amorphous InGaZnO4 (cooled at 270 K/ps), O atom (bonded to 2 In and 1 Ga; 3.09 Å from the defect) at an O vacancy (charge +2; the missing O was bonded to 2 In and 2 Zn; nearest metals In at 2.2 Å, In at 2.4 Å, Zn at 2.7 Å, Zn at 2.9 Å and Zn at 3.1 Å)
functional: r2SCAN meta-GGA
remark: not checked against measurements; a learned potential made the glass; without the cell's charged background, about 0.2 eV higher per unit of positive charge; with the core hole its sign may differ
O 1s binding energy shift without final-state effects, relative to the O average in the defect-free film: 0.04 eV
O 1s binding energy shift in the initial-state approximation, relative to the same atom without the defect: -0.04 eV